Simulation summary

DFT-r2SCAN gives an O atom (bonded to 2 In and 2 Ga; 2.85 Å from the defect) at interstitial H (charge -1; as H on metal; nearest metals Ga at 1.5 Å, In at 2.0 Å, In at 2.8 Å, Ga at 3.1 Å and In at 3.5 Å) in a-In-Ga-O (cation ratio In:Ga = 1:1) (remark: such values missed their lab check; a learned potential made the glass; usually not the lowest form at this charge) a quadrupole coupling C_Q of ¹⁷O of 2.03 MHz and a field-gradient asymmetry η of 0.71.

LAK on r2SCAN geometries predicts that an O atom (bonded to 3 In and 1 Zn; to 2 In and 1 Zn without the defect; 2.81 Å from the defect) at an O vacancy (charge +2; the missing O was bonded to 2 In and 1 Zn; nearest metals In at 2.1 Å, Zn at 2.2 Å, In at 2.3 Å, Zn at 2.6 Å and Zn at 3.2 Å) in amorphous In-Zn oxide (In:Zn = 1:2) (remark: such values missed their lab check; a learned potential made the glass) has a quadrupole coupling C_Q of ¹⁷O of -2.48 MHz.

LAK on r2SCAN geometries predicts that an O atom (bonded to 3 Ga; 3.17 Å from the defect) at interstitial H (charge -1; as a hydroxyl; nearest metals Ga at 2.4 Å, Zn at 2.4 Å, Ga at 2.5 Å, Ga at 2.5 Å and In at 2.8 Å) in non-crystalline In–Ga–Zn oxide with [In]:[Ga]:[Zn] = 1:4:1 (remark: such values missed their lab check; a learned potential made the glass; metals trap two of the electrons, and in HSE06 such forms are almost never as stable as charge +1) has a quadrupole coupling C_Q of ¹⁷O of 4.96 MHz.

DFT-r2SCAN gives an O atom (bonded to 3 Ga; 3.24 Å from the defect) at an O vacancy (charge 0; the missing O was bonded to 3 Ga; nearest metals Ga at 1.4 Å, Ga at 1.5 Å, Ga at 2.3 Å, Ga at 3.3 Å and Ga at 3.3 Å) in a-Ga2O3 (remark: such values missed their lab check; a learned potential made the glass) a quadrupole coupling C_Q of ¹⁷O of 5.39 MHz and a field-gradient asymmetry η of 0.62.

DFT-r2SCAN gives an O atom (bonded to 1 In, 1 Ga and 1 Zn at 1.82 to 2.10 Å) in non-crystalline In–Ga–Zn oxide with [In]:[Ga]:[Zn] = 1:1:2 (sample 7, generated by quenching, no defect introduced) (remark: such values missed their lab check; a learned potential made the glass) a quadrupole coupling C_Q of ¹⁷O of 4.42 MHz and a field-gradient asymmetry η of 0.20.

HSE06 on r2SCAN geometries predicts that an O atom (bonded to 2 In and 2 Zn at 1.99 to 2.47 Å) in non-crystalline In–Ga–Zn oxide with [In]:[Ga]:[Zn] = 5:1:6 (sample 6, generated by quenching, no defect introduced) (remark: such values missed their lab check; a learned potential made the glass) has a quadrupole coupling C_Q of ¹⁷O of 3.38 MHz.

HSE06 on r2SCAN geometries gives an O atom (bonded to 1 In and 2 Ga at 1.85 to 2.13 Å) in a-In-Ga-O (cation ratio In:Ga = 1:2) (sample 6, generated by quenching, no defect introduced) (remark: such values missed their lab check; a learned potential made the glass) a quadrupole coupling C_Q of ¹⁷O of 5.01 MHz.

DFT-r2SCAN gives an O atom (bonded to 2 In and 2 Ga at 1.93 to 2.47 Å) in non-crystalline In–Ga–Zn oxide with [In]:[Ga]:[Zn] = 3:2:1 (sample 7, generated by quenching, no defect introduced) (remark: such values missed their lab check; a learned potential made the glass) a quadrupole coupling C_Q of ¹⁷O of -2.55 MHz and a field-gradient asymmetry η of 0.28.

HSE06 on r2SCAN geometries predicts that an O atom (of a hydroxyl; neighbours Zn at 2.02 Å (which has 4 O), In at 2.31 Å (6 O), In at 2.33 Å (6 O); H at 0.968 Å; 0.97 Å from the defect) at an O vacancy holding two H (charge +2; as one H on metal and a hydroxyl; the missing O was bonded to 2 Ga and 1 Zn; nearest metals Ga at 1.8 Å, Zn at 1.9 Å, Ga at 2.8 Å, Ga at 3.2 Å and In at 3.5 Å) in non-crystalline In–Ga–Zn oxide with [In]:[Ga]:[Zn] = 10:1:1 (remark: such values missed their lab check; a learned potential made the glass) has a quadrupole coupling C_Q of ¹⁷O of -6.62 MHz and a field-gradient asymmetry η of 0.11.

LAK on r2SCAN geometries gives an O atom (bonded to 2 Ga and 1 Zn; 2.96 Å from the defect) at an O vacancy holding one H (charge +1; as H on metal; the missing O was bonded to 3 Ga; nearest metals Ga at 1.8 Å, Ga at 1.8 Å, Ga at 3.3 Å, Ga at 3.4 Å and Ga at 3.4 Å) in non-crystalline In–Ga–Zn oxide with [In]:[Ga]:[Zn] = 1:3:2 (remark: such values missed their lab check; a learned potential made the glass) a quadrupole coupling C_Q of ¹⁷O of 5.36 MHz.

LAK on r2SCAN geometries gives an O atom (bonded to 2 Ga and 1 Zn; 3.60 Å from the defect) at interstitial H (charge +1; as a hydroxyl; nearest metals Ga at 2.5 Å, Zn at 2.6 Å, Ga at 3.2 Å, Zn at 3.3 Å and Ga at 3.3 Å) in a-Ga-Zn-O (cation ratio Ga:Zn = 2:1) (remark: such values missed their lab check; a learned potential made the glass; includes a lasting rearrangement of the glass) a quadrupole coupling C_Q of ¹⁷O of 5.14 MHz.

LAK on r2SCAN geometries predicts that an O atom (bonded to 1 Ga and 2 Zn; 2.55 Å from the defect) at an O vacancy holding one H (charge -1; as H on metal; the missing O was bonded to 2 In, 1 Ga and 1 Zn; nearest metals In at 1.8 Å, Zn at 1.9 Å, Ga at 2.3 Å, In at 2.6 Å and Zn at 3.0 Å) in a-InGaZnO4 (remark: such values missed their lab check; a learned potential made the glass; it may ionize in a larger cell; metals trap two of the electrons, and in HSE06 such forms are almost never as stable as charge +1) has a quadrupole coupling C_Q of ¹⁷O of 5.03 MHz.